Computed values

Mn2Fe4MgZnN2 (space group I4/mmm, No. 139)
functional: PET-OMat-S (machine-learned potential)
shear modulus (Hill average): 57.13 GPa
Young's modulus (Hill average): 135.5 GPa
highest zone-centre vibration of the computed cell: 562.8 cm⁻¹
energy of mixing from MnFe2ZnN and MnFe2MgN in the P4/mmm structure: 3.480 meV/atom
Poisson's ratio (Hill average): 0.186
longitudinal speed of sound in a polycrystal: 4.689 km/s

CoPtNiSi3 (space group R3m, No. 160)
functional: PET-OMat-S (machine-learned potential)
shear modulus (Hill average): 17.22 GPa
Young's modulus (Hill average): 49.74 GPa
elastic constant C11: 185.6 GPa
elastic constant C12: 153.4 GPa
elastic constant C13: 137.5 GPa
elastic constant C33: 145.2 GPa

IrInO4 (space group P2/c, No. 13)
functional: SevenNet-l3i5 (machine-learned potential)
shear modulus (Hill average): 53.19 GPa
Young's modulus (Hill average): 143.3 GPa
Poisson's ratio (Hill average): 0.347
longitudinal speed of sound in a polycrystal: 5.197 km/s
transverse speed of sound in a polycrystal: 2.513 km/s
elastic Debye temperature: 365.4 K

CaLa2ZrO6 (space group P21/c, No. 14)
functional: PBEsol
shear modulus (Hill average): 63.15 GPa
Young's modulus (Hill average): 164.5 GPa
Poisson's ratio (Hill average): 0.302
longitudinal speed of sound in a polycrystal: 6.164 km/s
transverse speed of sound in a polycrystal: 3.282 km/s